[SCAN] VGeO4 [I41md]: energy at which optical absorption first reaches 10 per micrometre = 2.306 eV, 589 nm reflectivity = 25.80 %, 589 nm refractive index = 3.050, absorption index k at 589 nm = 0.203, 193 nm refractive index = 2.313, absorption index k at 193 nm = 1.256